DFT results

crystal  symmetry  case  theory  remark  result
NO* on Ir(111) at an EtCp precoverage of 1.9 nm⁻²  -  1.61 nm² cell  rev-vdW-DF2  the layer rearranges into a lower form than its reference  net Bader charge on the adsorbate -0.66 e; work function change on adsorption 0.16 eV; highest harmonic wavenumber of the adsorbate 1355 cm-1
Si(100)-(2×1), with one OH and one H on each dimer, and every OH on the same side of the row  -  Ti atom (bonded to 4 I, and to O of the surface) of intact adsorbed TiI4, coverage 0.85 per nm²  HSE06 ΔSCF on r2SCAN+rVV10 geometries  not checked against measurements; the surface is metastable, as it has a lower form; less sure, as electrons probably drifted into a level that the hole pulls down; less sure for a transition metal in a compound  core-level Ti 2p3/2 binding-energy shift (relative to Ti bonded to 4 I in gaseous titanium tetraiodide) -2.02 eV
reaction AlH3(N(CH3)3)* → AlH2(N(CH3)3)* + H* on Al/Ni-terminated NiAl(110) precovered with 3.0 (EtCp) per nm²  -  1.64 nm² cell  optB88-vdW//rev-vdW-DF2  the same calculation in rev-vdW-DF2 missed its lab check on clean surfaces' barriers; any barrier to entering the layer is left out  energy of the transition state relative to the gas-phase reactant -1.04 eV
α-cristobalite SiO₂(101) slab bearing 4.9 single silanols (≡Si-OH) per square nanometer of surface  -  band of the symmetric C-H stretch of CH3 bonded to C (one mode per cell) at the reacting site after the step O-H* + Hf(MeCp)2Me(OMe) → O-Hf(MeCp)Me(OMe)* + MeCpH, 1.6 nm² cell  r2SCAN+rVV10  the product may have lower forms  mean length of the stretching bonds 1.094 Å; Cartesian force constant between the bond's two atoms (along the bond) 29.6 eV/Å²
a-InGaZnO (In:Ga:Zn = 3:2:1)  -  O atom (neighbours Ga at 1.90 Å (which has 4 O), Ga at 1.93 Å (4 O), Ga at 2.21 Å (5 O), In at 2.22 Å (6 O)), defect-free, quenched sample 4, 1 eV broadening, energy scale calibrated to ZnO's measured peak  r2SCAN with half a core hole  not checked against measurements; a learned potential made the glass  peak cross-section of the O K-edge absorption (1st of 3 peaks) 1.22 Mb; peak cross-section of the O K-edge absorption (2nd of 3 peaks) 0.79 Mb; peak cross-section of the O K-edge absorption (3rd of 3 peaks) 0.64 Mb
beta-Ga₂O₃  -  Au substituting for Ga, octahedral Ga site, neutral, 1e20 defects/cm³  PBEsol (partly with r2SCAN force constants) + T-matrix and Boltzmann transport  the same calculation in r2SCAN missed its lab check  mean phonon-defect scattering rate (1.5 THz) 4.4 ns⁻¹; mean phonon-defect scattering rate (2 THz) 22 ns⁻¹; mean phonon-defect scattering rate (3 THz) 100 ns⁻¹; mean phonon-defect scattering rate (4 THz) 74 ns⁻¹; mean phonon-defect scattering rate (6 THz) 75 ns⁻¹
the gas-phase dissociation Mo(CO)5(thf)⁻ (in loosely held pieces) → Mo(CO)5⁻ + THF  -  thf: tetrahydrofuran  ωB97M-V//ωB97X-D3(BJ)  not checked against measurements  dissociation energy at 0 K 0.26 eV
the reaction CH3CH2I* → CH2CH2I* + H* on Ru(0001) precovered with 2.9 tmm per nm²  -  1.02 nm² cell, tmm: trimethylenemethane  r2SCAN+rVV10//rev-vdW-DF2  the same calculation in rev-vdW-DF2 missed its lab check on clean surfaces' barriers; an adsorbed state may be short-lived; further bonds break past the saddle  reverse activation barrier from the separately adsorbed products 0.34 eV
monoclinic HfO₂(1̄11) fluorinated to 18.3 F atoms/nm²  -  surface Hf atom (bonded to 5 F and 3 O; 2.1 Å below the adsorbate-free surface's top heavy atom; one of 2 alike) beside intact adsorbed TiCl4, coverage 0.76 per nm²  r2SCAN+rVV10  the surface is metastable, as it has a lower form; partly dissociated, with a bond stretched by over 18%; a bond of the surface opens  shortest bond length Hf-F 1.90 Å; longest bond length Hf-F 2.33 Å; shortest bond length Hf-O 1.95 Å; longest bond length Hf-O 2.23 Å
alpha-quartz GeO2  P3121  Al on Ge's site next to Y on Ge's site, charge -1, spin 1/2, about C1 symmetry, nucleus: Ge with 4 O at 1.72 to 1.75 Å, 3.09 Å from the atom with the most spin  r2SCAN on HSE06 geometries  the isotropic part lacks core polarization  isotropic ⁷³Ge hyperfine coupling a 0.54 MHz; axial ⁷³Ge hyperfine coupling b (A∥ = a + 2b) -0.09 MHz
pristine am-Al₂O₃ surface  -  N atom (bonded to 2 C and Si, and to Al of the surface) of intact adsorbed SiMe3(NMe2), coverage 0.90 per nm²  HSE06 ΔSCF on r2SCAN+rVV10 geometries  its lab check passed, but had no case like this; one small patch, and a learned potential made the glass; at best metastable, as a reacted form is lower  core-level N 1s binding energy (from the vacuum level of the adsorbate-free surface, calibrated to one measured line) 405.62 eV
sandwich of m-phase HfO₂(010) between molybdenum (110) slabs (oxygen content raised by 5.6 atoms per nm²)  -  O atom (bonded to 1 Mo at 1.93 Å and 1 Hf at 1.98 Å with an angle of 111°; 2.4 Å from the defect's centre; 2.0 Å into the monoclinic HfO2(010) from the electrode's outer plane) at interstitial H (4.1 Å into the monoclinic HfO2(010) from the electrode's outer plane) in a stack  PBEsol ΔSCF on r2SCAN geometries  atoms' shifts narrowly missed their lab check; one small model of the interface; includes a wider rearrangement of the stack; atoms move off their sites; the oxide's binding energies are probably too high  core-level O 1s binding energy (from the Fermi level, calibrated to one measured line) 529.79 eV